Simulation summary

## Ga2(TeO3)3·3H2O [R3c]
r2SCAN meta-GGA results
computed E_g (direct): 4.41 eV
computed band gap with SOC: 4.36 eV

## TiGe2F8 [C2/m]
HSE06 hybrid DFT results
computed E_g (direct): 3.87 eV
computed band gap with SOC: 3.82 eV

## PuKRbBr6 [P-31c]
HSE06 hybrid DFT results
computed E_g (direct): 2.20 eV

## C16H17NO [P2_1]
HSE06 hybrid DFT results
computed E_g (direct): 5.01 eV
computed band gap with SOC: 5.01 eV

## YEr2Tl3Se6 [C2/m]
HSE06 hybrid DFT results
remark: 4f levels left out
computed E_g (direct): 2.17 eV
computed band gap with SOC: 1.55 eV
computed lowest direct bandgap including spin-orbit interaction: 1.95 eV

## C30H28N2O4S4 [P-1]
HSE06 hybrid DFT results
computed E_g (direct): 1.87 eV
computed band gap with SOC: 1.79 eV

## IrRuInBa3O9 [P6_3mc]
HSE06 hybrid DFT results
computed E_g (direct): 1.48 eV

## Ce4Si3S12 [R3c]
HSE06 hybrid DFT results
computed E_g (direct): 3.00 eV
experimental value: band gap 2.38 eV (trigonal)

## MnCu2I4 [P-42m]
HSE06 hybrid DFT results
computed E_g (direct): 3.25 eV
computed band gap with SOC: 3.12 eV

## Ba4Ge2Te5Se3 [P1]
HSE06 hybrid DFT results
computed E_g (direct): 1.46 eV
computed band gap with SOC: 1.31 eV
computed lowest direct bandgap including spin-orbit interaction: 1.31 eV

## Sc2K3SbTe6 [C2/m]
HSE06 hybrid DFT results
computed E_g (direct): 2.29 eV
computed band gap with SOC: 2.03 eV
computed lowest direct bandgap including spin-orbit interaction: 2.13 eV

## Ge2S5 [P-1]
HSE06 hybrid DFT results
computed E_g (direct): 3.04 eV
computed band gap with SOC: 2.98 eV

## C14H14F6N2O6S2 [P-1]
HSE06 hybrid DFT results
computed E_g (direct): 4.01 eV
computed band gap with SOC: 3.99 eV

## VAcAsO6 [P312]
HSE06 hybrid DFT results
computed E_g (direct): 3.14 eV
computed band gap with SOC: 3.07 eV

## BeSeO3 [Pbca]
HSE06 hybrid DFT results
computed E_g (direct): 6.31 eV
computed band gap with SOC: 6.17 eV

## BaHfOS2 [P4/mmm]
HSE06 hybrid DFT results
computed E_g (direct): 2.18 eV
computed band gap with SOC: 2.02 eV
computed lowest direct bandgap including spin-orbit interaction: 2.09 eV